## AlHI_ads on copper (111)
rev-vdW-DF2 results
remark: an adsorbate has partly split
smallest bond length between Al of the adsorbate and Cu of the surface: 2.42 Å
smallest bond length between I of the adsorbate and Cu of the surface: 2.74 Å
intramolecular Al–H bond length of the adsorbed species: 1.59 Å
intramolecular Al–I bond length of the adsorbed species: 3.17 Å